Simulation summary

Task: estimate the PBEsol on r²SCAN geometries result for the model's only Ta atom bonded to four N in the electrode in a stack of amorphous HfO<sub>2</sub> film with TaN(001) top and bottom electrodes (remark: atoms' shifts narrowly missed their lab check; one small model of the interface).
Answer: initial-state contribution to the Ta 4f binding energy shift, referenced to the average over atoms inside the electrode -0.48 eV